First-principles data

tetragonal La2MoO5 (101) (I4/m, No. 87), O termination above La, from the bulk band edges | r2SCAN+U | ionization energy: 4.17 eV